First-principles data

Task: estimate the PBEsol ΔSCF on r2SCAN+rVV10 geometries result for an N atom (in C6H19AlN3; bonded to H, 2 C and Al) of reacted Al(NMe2)3 (turned into C6H19AlN3 (with H from the slab, on O)) on Si(100)-(2×1) with one OH and one H coadsorbed on each dimer in a non-alternating arrangement along the row (at a coverage of 0.85/nm²) (remark: its lab check passed, but had no case like this; the surface is metastable, as it has a lower form; other products may be lower).
Answer: binding energy E_b of the nitrogen 1s level with respect to the vacuum level of the surface without adsorbates (calibrated to one measured line) 405.84 eV